## Na2HgO2 in I4/mmm, -1.5% uniaxial strain along [100], other dimensions held
DFT-PBEsol results
average nearest-neighbor distance ⟨d$_{NN}$⟩: 2.127 Å
smallest first-neighbour distance of sodium: 2.334 Å
distance from sodium to the furthest atom in its first coordination sphere: 2.413 Å

## chalcopyrite GaCuS$_2$ in I-42d, +1.5% biaxial strain in the (001) plane, other dimensions held
DFT-HSE06 results
average nearest-neighbor distance ⟨d$_{NN}$⟩: 2.321 Å
smallest first-neighbour distance of sulfur: 2.309 Å
distance from sulfur to the furthest atom in its first coordination sphere: 2.357 Å

## D022 Al$_3$Ta in I4/mmm, +2.25% shear strain between [100] and [001]
DFT-r2SCAN results
average nearest-neighbor distance ⟨d$_{NN}$⟩: 2.710 Å
smallest first-neighbour distance of tantalum: 2.712 Å
distance from tantalum to the furthest atom in its first coordination sphere: 2.898 Å

## MgBaPH in P6$_3$mc, -3% biaxial strain in the (0001) plane, other dimensions held
DFT-r2SCAN results
average nearest-neighbor distance ⟨d$_{NN}$⟩: 2.233 Å
smallest first-neighbour distance of hydrogen: 1.881 Å
distance from hydrogen to the furthest atom in its first coordination sphere: 1.881 Å

## AlB$_5$N$_6$ in P3m1, +2.25% biaxial strain in the (0001) plane, other dimensions held
DFT-r2SCAN results
average nearest-neighbor distance ⟨d$_{NN}$⟩: 1.581 Å
smallest first-neighbour distance of nitrogen: 1.532 Å
distance from nitrogen to the furthest atom in its first coordination sphere: 1.652 Å

## ZnMgS$_2$ in I-42d, +3% uniaxial strain along [110], other dimensions held
DFT-HSE06 results
average nearest-neighbor distance ⟨d$_{NN}$⟩: 2.396 Å
smallest first-neighbour distance of sulfur: 2.374 Å
distance from sulfur to the furthest atom in its first coordination sphere: 2.480 Å

## ZnLuIn in P-62m, on the lattice of MgLuZn
DFT-PBEsol results
average nearest-neighbor distance ⟨d$_{NN}$⟩: 2.820 Å
In-site bond length averaged over the 12 nearest neighbours: 3.090 Å

## Ni$_3$Al$_2$As in R-3m, on the lattice of Mg2Ni3As
DFT-r2SCAN results
average nearest-neighbor distance ⟨d$_{NN}$⟩: 2.487 Å
Al-site bond length averaged over the 16 nearest neighbours: 2.878 Å